DFT results

r²SCAN+rVV10 with HSE06 band edges run on TiSi2(001) [Fddd]/CaS(100) interface (remark: this method failed a lab check: a barrier's change between two metals on one substrate) finished: Schottky barrier height for electrons = 0.947 eV, Schottky barrier height for holes = 2.45 eV
r²SCAN+rVV10 with HSE06 band edges run on P6/mmm BaAg5(11-21) on Fm-3m SrO(100) (remark: this method failed a lab check: a barrier's change between two metals on one substrate) finished: Schottky barrier height for electrons = 1.98 eV, Schottky barrier height for holes = 2.79 eV
r²SCAN+rVV10 with HSE06 band edges run on Fm-3m Au(111) on Fm-3m Li2Te(111) (remark: this method failed a lab check: a barrier's change between two metals on one substrate) finished: Schottky barrier height for electrons = 1.52 eV, Schottky barrier height for holes = 1.40 eV
r²SCAN+rVV10 with HSE06 band edges run on Im-3m W(110) on F-43m BN(110) (remark: this method failed a lab check: a barrier's change between two metals on one substrate) finished: Schottky barrier height for electrons = 3.15 eV, Schottky barrier height for holes = 2.64 eV
r²SCAN+rVV10 with HSE06 band edges run on LaCu2(10-11)/AlN(10-10) interface (remark: this method failed a lab check: a barrier's change between two metals on one substrate) finished: Schottky barrier height for electrons = 2.67 eV, Schottky barrier height for holes = 2.98 eV
r²SCAN+rVV10 with HSE06 band edges run on hexagonal NbN(10-10)/SrTe(100) interface (remark: this method failed a lab check: a barrier's change between two metals on one substrate) finished: Schottky barrier height for electrons = 1.91 eV, Schottky barrier height for holes = 0.284 eV
r²SCAN+rVV10 with HSE06 band edges run on RuAl(111)/Cu2HgSiS4(010) interface (remark: this method failed a lab check: a barrier's change between two metals on one substrate) finished: Schottky barrier height for electrons = 0.471 eV, Schottky barrier height for holes = 1.17 eV
r²SCAN+rVV10 with HSE06 band edges run on PtGe(001)/NaCl(100) interface (remark: this method failed a lab check: a barrier's change between two metals on one substrate) finished: Schottky barrier height for electrons = 3.20 eV, Schottky barrier height for holes = 3.48 eV
r²SCAN+rVV10 with HSE06 band edges run on WSi2N4 monolayer/W(110) (remark: this method failed a lab check: a barrier's change between two contacts, against spectra) finished: Schottky barrier height for electrons = 1.07 eV, Schottky barrier height for holes = 1.63 eV
r²SCAN with HSE06 band edges run on Au–Si(110) interface finished: Schottky barrier height for electrons = 0.722 eV, Schottky barrier height for holes = 0.397 eV [experiment: Au on Si: Schottky barrier for electrons = 0.8 eV (thick diode, I-V), Schottky barrier for holes = 0.34 eV (300 K)]
r²SCAN+rVV10 with HSE06 band edges run on CoGa(110)/rhombohedral Al2O3(01-12) interface, fit 2 (remark: this method failed a lab check: a barrier's change between two metals on one substrate) finished: Schottky barrier height for electrons = 3.94 eV, Schottky barrier height for holes = 4.26 eV
r²SCAN+rVV10 with HSE06 band edges run on V(110)/polar orthorhombic hafnia-structured ZrO2(210) interface finished: Schottky barrier height for electrons = 1.15 eV
r²SCAN+rVV10 with HSE06 band edges run on Fd-3m LaPt2(110) on Fd-3m ZnAl2O4(110) (remark: this method failed a lab check: a barrier's change between two metals on one substrate) finished: Schottky barrier height for electrons = 2.12 eV, Schottky barrier height for holes = 3.92 eV
r²SCAN+rVV10 with HSE06 band edges run on MoS2 monolayer/Ca2N (remark: this method failed a lab check: a barrier's change between two contacts, against spectra) finished: Schottky barrier height for electrons = 0.316 eV, Schottky barrier height for holes = 1.76 eV
r²SCAN with hybrid band edges run on 4H-SiC covered by amorphous Al0.7Si0.3N1.1 (remark: a learned potential made the glass; this method failed a lab check: barrier for electrons) finished: electron injection barrier = 0.892 eV
r²SCAN+rVV10 with HSE06 band edges run on TiN(100)/Cs2GeF6(110) interface (remark: this method failed a lab check: a barrier's change between two metals on one substrate) finished: Schottky barrier height for electrons = 0.858 eV, Schottky barrier height for holes = 7.94 eV
r²SCAN+rVV10 with HSE06 band edges run on I4/mmm In(110) on P63mc PbI2(0001) (remark: this method failed a lab check: a barrier's change between two metals on one substrate) finished: Schottky barrier height for electrons = -0.251 eV, Schottky barrier height for holes = 2.45 eV
r²SCAN+rVV10 with HSE06 band edges run on Ti(0001)/rhombohedral LaAlO3(0001) interface, fit 3 (remark: this method failed a lab check: a barrier's change between two metals on one substrate) finished: Schottky barrier height for electrons = 0.836 eV, Schottky barrier height for holes = 4.41 eV
r²SCAN+rVV10 with HSE06 band edges run on ScAl3(100)/ZnF2(100) interface, fit 2 (remark: this method failed a lab check: a barrier's change between two metals on one substrate) finished: Schottky barrier height for electrons = 1.10 eV, Schottky barrier height for holes = 5.05 eV
r²SCAN+rVV10 with HSE06 band edges run on Fe(110)/MgO2H2(0001) interface, fit 2 (remark: this method failed a lab check: a barrier's change between two metals on one substrate) finished: Schottky barrier height for electrons = 4.71 eV, Schottky barrier height for holes = 1.83 eV
r²SCAN+rVV10 with HSE06 band edges run on HfC(100)/CaO(100) interface, fit 2 (remark: this method failed a lab check: a barrier's change between two metals on one substrate) finished: Schottky barrier height for electrons = 2.78 eV, Schottky barrier height for holes = 2.54 eV
r²SCAN+rVV10 with HSE06 band edges run on V(110) on LiTaO3(10−10) (lithium niobate structure) finished: Schottky barrier height for electrons = 0.832 eV
r²SCAN with hybrid band edges run on GaN covered by amorphous AlN0.27O1.09 (remark: a learned potential made the glass; this method failed a lab check: barrier for electrons) finished: electron injection barrier = 2.18 eV
r²SCAN with HSE06 band edges run on Pt–GaSb(100) interface (remark: this method failed a lab check: a barrier's change between two contacts on one III–V crystal; this method failed a lab check: a barrier's change between two nitrides or other such compounds on Si or Ge) finished: Schottky barrier height for electrons = 0.447 eV, Schottky barrier height for holes = 0.0903 eV